{"compound": "2H-ScCuO2", "space_group": "P63/mmc", "system": "W substituting for Sc, 1 in 8", "method": "DFT-r2SCAN", "substitution energy E_sub [eV]": 6.78}
{"compound": "Ba2Pt6GeAs", "space_group": "#166", "system": "P replacing As (P_As), 1 of 4 replaced", "method": "DFT-HSE06", "substitution energy E_sub [eV]": -0.72}
{"compound": "Ru4Cu3O12", "space_group": "#204", "system": "S replacing O (S_O), 1 of 24 replaced", "method": "DFT-r2SCAN", "substitution energy E_sub [eV]": 2.60}
{"compound": "Sn2Ge3Si7", "space_group": "#8", "system": "Al replacing Ge (Al_Ge) (next to 2 Ge and 2 Si), 1 of 9 replaced", "method": "MACE-MPA-0 (machine-learned potential)", "substitution energy E_sub [eV]": 0.07}
{"compound": "rutile VO2", "space_group": "P42/mnm", "system": "Fe substituting for V, 1 in 8", "method": "optB88-vdW", "remark": "doubtful: it includes the strain energy of another functional's geometry", "substitution energy E_sub [eV]": 3.62}
{"compound": "Re3SnS4Te4", "space_group": "#160", "system": "As replacing S (As_S) (next to 3 Re), 1 of 16 replaced", "method": "rev-vdW-DF2", "remark": "doubtful: it includes the strain energy of another functional's geometry", "substitution energy E_sub [eV]": 1.17}
{"compound": "SrAgO2", "space_group": "C2/m", "system": "Pt substituting for Ag (10-fold site), 1 in 6", "method": "DFT-r2SCAN", "substitution energy E_sub [eV]": -0.77}
{"compound": "SnGe6Si", "space_group": "#82", "system": "As replacing Ge (As_Ge) (site 2 of 3), 1 of 24 replaced", "method": "DFT (LDA)", "remark": "doubtful: it includes the strain energy of another functional's geometry", "substitution energy E_sub [eV]": 0.41}
{"compound": "L12 Ni3Fe", "space_group": "#221", "system": "Ta replacing Ni (Ta_Ni), 1 of 24 replaced", "method": "DFT-r2SCAN", "substitution energy E_sub [eV]": 0.76}
{"compound": "NaBa3BiO6", "space_group": "#167", "system": "F replacing O (F_O), 1 of 24 replaced", "method": "optPBE-vdW", "remark": "doubtful: it includes the strain energy of another functional's geometry", "substitution energy E_sub [eV]": -1.59}
{"compound": "FeIr3", "space_group": "#123", "system": "Mg replacing Ir (Mg_Ir) (site 1 of 2), 1 of 24 replaced", "method": "DFT-HSE06", "substitution energy E_sub [eV]": -0.12}
{"compound": "Y4O", "space_group": "#221", "system": "Lu replacing Y (Lu_Y) (12-fold site), 1 of 32 replaced", "method": "SG4", "remark": "doubtful: it includes the strain energy of another functional's geometry", "substitution energy E_sub [eV]": -0.05}
{"compound": "La6Ir2CoAu", "space_group": "#146", "system": "Pd replacing Au (Pd_Au), 1 of 4 replaced", "method": "optB88-vdW", "remark": "doubtful: it includes the strain energy of another functional's geometry", "substitution energy E_sub [eV]": -0.33}
{"compound": "Sc2GeSe4", "space_group": "#141", "system": "Bi replacing Ge (Bi_Ge), 1 of 4 replaced", "method": "SevenNet-0 (machine-learned potential)", "substitution energy E_sub [eV]": 0.08}
{"compound": "zircon-type ScVO4", "space_group": "#141", "system": "C replacing O (C_O), 1 of 24 replaced", "method": "DFT-PBEsol", "substitution energy E_sub [eV]": 8.42}
{"compound": "Ti2Co3Sn2", "space_group": "R3m", "system": "Al substituting for Co (site 2 of 3), 1 in 12", "method": "DFT (LDA)", "remark": "doubtful: it includes the strain energy of another functional's geometry", "substitution energy E_sub [eV]": 2.21}
{"compound": "HfSeTe", "space_group": "P3m1", "system": "Br substituting for Se (site 1 of 4), 1 in 16", "method": "r2SCAN+D3(BJ)", "substitution energy E_sub [eV]": 0.17}
{"compound": "Sc4Ru2GaSn", "space_group": "#166", "system": "Pb replacing Sn (Pb_Sn), 1 of 4 replaced", "method": "DFT-PBEsol", "substitution energy E_sub [eV]": 0.79}
{"compound": "cubic Laves phase TaCo2", "system": "vanadium replacing Co, 1 of 16 replaced", "method": "MACE-MPA-0 (machine-learned potential)", "substitution energy E_sub [eV]": -0.15}
{"compound": "RbTl2InBr4", "space_group": "#10", "system": "Hg replacing Tl (Hg_Tl) (site 1 of 2), 1 of 8 replaced", "method": "WC", "remark": "doubtful: it includes the strain energy of another functional's geometry", "substitution energy E_sub [eV]": 1.92}
{"compound": "monoclinic Nb6C5", "space_group": "C2/m", "system": "Cd substituting for Nb (site 2 of 2), 1 in 18", "method": "DFT-HSE06", "substitution energy E_sub [eV]": 4.86}
{"compound": "In5AlSb6", "space_group": "#156", "system": "Te replacing Sb (Te_Sb) (site 4 of 6), 1 of 18 replaced", "method": "MACE-MPA-0 (machine-learned potential)", "substitution energy E_sub [eV]": -0.11}
{"compound": "ZnAl2O4 spinel", "space_group": "Fd-3m", "system": "Br substituting for O, 1 in 16", "method": "DFT (LDA)", "remark": "doubtful: it includes the strain energy of another functional's geometry", "substitution energy E_sub [eV]": 7.48}
{"compound": "wurtzite InAs", "system": "Hg replacing In (Hg_In), 1 of 18 replaced", "method": "MACE-MPA-0 (machine-learned potential)", "substitution energy E_sub [eV]": 0.74}